orthorhombic Ru3Ge (space group Pnma) was studied in r2SCAN, where its magnetic moment equals 0.00 μB/atom.
Within r2SCAN+U, rutile FeO2 is found to have a formation energy of -1.27 eV/atom.
SbAsSe4 (space group P1) was studied in r2SCAN+rVV10, where its formation energy equals -0.16 eV/atom.
tetragonal CuAl2O4 (space group P42/mcm) was studied in a test of r2SCAN+U's magnetic order (no splitting calculated) (remark: not an altermagnet, but too close in energy to one to be ranked), where its mean altermagnetic splitting in HSE06 equals 0.000 eV.
Within r2SCAN+rVV10, BiP2O6F (space group P21/c) is found to have a magnetic moment of 0.00 μB/atom.
Within HSE06, anti-Ruddlesden-Popper Ca4Sb2O (space group I4/mmm) is found to have a calculated band gap of 1.54 eV.
rhombohedral Co2NiCu5 (space group R-3m) was studied in r2SCAN, where its energy above competing phases equals 54 meV/atom and its states at Fermi level equals 0.52 per eV per atom.
Within G0W0 from r2SCAN, before the exciton, cubic SiO2 (space group Ia-3) is found to have a calculated band gap by G0W0, before the exciton of 9.86 eV.
hexagonal Ba3YN3 (space group P63/mmc) was studied in r2SCAN, where its volume equals 27.3 Å³/atom.
trigonal Hf2N2S (space group P-3m1) was studied in r2SCANh, where its volume equals 14.2 Å³/atom.
spinel CdIn2S4 was studied in HSE06, where its calculated band gap equals 2.22 eV. In experiments on it, the band gap is 2.28 eV (300 K, indirect, absorption).
Within r2SCAN+rVV10, tetragonal In2AsN (space group I-42d) is found to have a volume of 20.8 Å³/atom.
trigonal Rb2K2TiSiF12 (space group P-3m1) was studied in G0W0 from r2SCAN, where its least direct gap by G0W0 from r2SCAN equals 9.72 eV and its excess of the least direct gap over the band gap by G0W0 from r2SCAN equals 0.00 eV.
zinc-blende FeAs (space group F-43m) was studied in r2SCAN, where its density equals 5.14 g/cm³, its cohesive energy equals 3.55 eV/atom and its states at Fermi level equals 0.048 per eV per atom. In experiments on FeAs (Pnma), the density is 7.83 g/cm³.
ScTiPt2 (space group Cmcm) was studied in r2SCAN, where its formation energy equals -1.15 eV/atom.
tetragonal AgInTe2 (space group P-4m2) was studied in r2SCAN, where its shear modulus equals 14 GPa and its Young's modulus equals 38 GPa.